First-principles data

Cd substituting for Ga (site 2 of 3) in Al₃Ga₃AsSb₅ [P3m1] (on 1 of 12 sublattice sites) was studied in HSE06 (remark: doubtful), where its calculated widest band gap in the vicinity of the Fermi level equals 0.583 eV, its net spin magnetic moment per cell equals 0.000 μ_B and its max. atomic spin moment ms equals 0.000 μ_B. Within vdW-DF-C09, Zn₆AgPd₂ [P-62m] is found to have a calculated energy band gap of 0.00 eV. Within PET-OMat-S (machine-learned potential), MnCu₄Te₄ [I-42m] is found to have a C44 of 19.42 GPa, a polycrystalline Poisson's ratio ν (Hill average) of 0.358, an isotropic aggregate VP of 3.378 km/s, a transverse elastic wave velocity in the polycrystal of 1.586 km/s and a Debye temperature from elastic wave velocities of 185.1 K. Within PET-OMAD-S (machine-learned potential), Au₃Pd₉La₆Si₂Sb₁₀ [P2] (long dopant–dopant distance) is found to have a defect pairing energy (negative when pairing is favourable) of -0.319 eV. A (100)-oriented surface of NiCo₃ [I4/mmm] (slab thickness = 5.2 Å) was studied in SevenNet-l3i5 (machine-learned potential), where its surface energy equals 2.52 J/m^2. Within r2SCAN+rVV10, neutral Ge on the Te site (site 2 of 7) in ScGeSb₃Te₇ [P3m1] (36 atoms/cell) (remark: doubtful) is found to have a net spin magnetic moment per cell of 0.444 μ_B and a max. atomic spin moment ms of 0.048 μ_B. Within HSEsol+SOC, Sc2AsSb [C2/m] is found to have a density of states within about 0.4 eV of the Fermi energy of 0.133 states/eV per atom. Within HSE06+D3, NiPt₂PdS₈ [C2/m] is found to have an enthalpy of mixing ΔH_mix from the R-3m end members Pt₃NiS₈ and Pd₃NiS₈ of 0.5 meV atom⁻¹. Within HISS, a (100)-oriented surface of Ag₂CaSiSe₄ [I222] (slab thickness = 3.5 Å) is found to have a CBM depth below vacuum of 3.37 eV. Within r2SCAN, a neutral vacant In site (next to 4 Sb and 2 Te) in In₂SbTe [P4/mmm] (32-atom supercell, elemental reference states) (remark: doubtful) is found to have a formation enthalpy of 0.95 eV. Within N12, Ti₄BaO₆ [P4/mmm] is found to have a density of states within about 0.4 eV of the Fermi energy of 0.467 states/eV per atom. Hf2TiNi4Si4 [Immm] was studied in AM05, where its density of states within about 0.4 eV of the Fermi energy equals 0.433 states/eV per atom. Within PET-OMAD-S (machine-learned potential), a (001)-oriented surface of PtSbTe [P2₁3] (slab thickness = 6.5 Å) (remark: doubtful: the cells may differ in a second way, such as a distortion that only some of them made, so their differences needn't come from the stated change) is found to have a surface energy of 0.46 J/m^2. Zn substituting for Ge in beta-MoGe₂ [I4/mmm] (on 1 of 18 sublattice sites) was studied in r2SCAN, where its substitutional energy equals 0.36 eV. Within PBEsol, Cu substituting for Ni in Ni₂Fe₇ [P-3m1] (on 1 of 8 sublattice sites) is found to have a unit cell dimension a of 3.984 Å, a cell length c of 7.286 Å, a mean dopant–neighbour distance over the 8 closest atoms of 2.448 Å and a volume change per atom of 0.109 %. A sheet of GaSF [R3m] (2 layers) was studied in r2SCAN+D3(BJ) (remark: doubtful: two programs disagree under rVV10), where its cleaving energy equals 0.77 J/m^2. A (010)-oriented surface of Sn₄NiLa₂ [Amm2] (slab thickness = 11.3 Å) was studied in HSE06, where its density of states within about 0.2 eV of the Fermi energy equals 0.605 states/eV per atom. Within AM05, a neutral vacant Ni site (site 2 of 3) in Ni₇Co [P-6m2] (24-atom supercell, Ni-rich conditions) (remark: doubtful: it includes the strain energy of another functional's geometry) is found to have a formation enthalpy of 2.20 eV. Within r2SCAN, Y3MnAlS7 [P63] (remark: not the ground state) is found to have a max. atomic spin moment ms of 4.355 μ_B. SnSrRb₂Te₄ [I-42m] was studied in HSE06, where its average volume per atom equals 40.2 A^3/atom. A neutral vacant N site (site 5 of 6) in Al₅GaN₆ [Amm2] (48-atom supercell, elemental reference states) was studied in r2SCAN+D3(BJ) (remark: doubtful: it includes the strain energy of another functional's geometry), where its formation enthalpy equals 6.06 eV. Within rVV10, Sc substituting for Hf (next to 3 Se and 3 Te) in Hf3TiSe4Te4 [P3m1] (1 in 9) is found to have a density of states within about 0.4 eV of the Fermi energy of 0.346 states/eV per atom. A (001)-oriented surface of W₂Ti₂C₃ [C2/m] (slab thickness = 10.3 Å) was studied in SCAN+rVV10, where its density of states within about 0.2 eV of the Fermi energy equals 0.446 states/eV per atom. A (100)-oriented surface of TlKS [P2₁/m] (slab thickness = 16.7 Å) was studied in r2SCAN+SOC, where its CBM depth below vacuum equals 1.73 eV. Within PET-MAD-S 1.6 (machine-learned potential), Ca substituting for Ba in Ga₄Ba [I4/mmm] (on 1 of 5 sublattice sites) is found to have a substitutional energy of 0.63 eV. Within vdW-DF-cx, a (111)-oriented surface of Ir₃Mn [Pm-3m] (slab thickness = 8.7 Å) is found to have a workfunction of 5.04 eV. Within LAK, Ni₂PdPtSiGe₃ [Pm] is found to have a density of states within about 0.4 eV of the Fermi energy of 0.298 states/eV per atom. Within PBEsol+SOC, a (110)-oriented surface of CrMo₃Nb₄ [P4/mmm] (slab thickness = 4.5 Å) is found to have a workfunction of 4.47 eV. Hf₅C₄N [C2/m] was studied in PET-MAD-S 1.6 (machine-learned potential), where its Hill shear modulus equals 173.6 GPa, its aggregate Young's modulus Y (VRH) equals 414.2 GPa, its polycrystalline Poisson's ratio ν (Hill average) equals 0.193, its isotropic aggregate VP equals 5.957 km/s, its transverse elastic wave velocity in the polycrystal equals 3.675 km/s and its Debye temperature from elastic wave velocities equals 522.5 K. Within HSE06, neutral Hg on the Cs site in HgSnCs₂Br₆ [R-3] (30-atom supercell, elemental reference states) (remark: doubtful: it includes the strain energy of another functional's geometry) is found to have a formation enthalpy of 4.12 eV. Pb substituting for Ag in Ag₆SrBa₂ [P6/mmm] (5.56% Pb doping) was studied in r2SCAN, where its unit cell dimension a equals 8.390 Å, its cell length c equals 4.298 Å, its mean dopant–neighbour distance over the 3 closest atoms equals 2.877 Å and its volume change per atom equals 1.661 %. Within HISS, a (11-20)-oriented surface of AgPt₃ [R-3m] (slab thickness = 5.5 Å) (remark: doubtful: it includes the strain energy of another functional's geometry) is found to have a surface energy of 1.92 J/m^2.